DFT results

SiH<sub>3</sub>OC(CH<sub>3</sub>)(CHC(CH<sub>3</sub>)(O))* → SiH<sub>3</sub>* + acac* on Ir(111), acac: acetylacetonate by harmonic transition-state theory on optB88-vdW//rev-vdW-DF2 (remark: the same calculation in rev-vdW-DF2 missed its lab check on barriers; the path may rise further; the barrier may be far too high, as the path may not begin at the reactant's lowest pose; it probably has a faster way to split; only an estimate, as no saddle converged; further bonds break past the saddle) -> log10 of the backward rate constant in site⁻¹ s⁻¹ at 300 °C and unit coverages 3.5, log10 of the fraction of gas-phase collisions with the surface that lead to reaction at 300 °C 0.0
the reaction CoCp2* + H* → Co(Cp)* + CpH* on Al/Co-terminated CoAl(110) by harmonic transition-state theory on rev-vdW-DF2 (remark: this method missed its lab check on barriers; the path may rise further; a lower path, on which other bonds change too, may exist; only an estimate, as no saddle converged) -> log10 of the backward rate constant in site⁻¹ s⁻¹ at 300 °C and unit coverages -10.8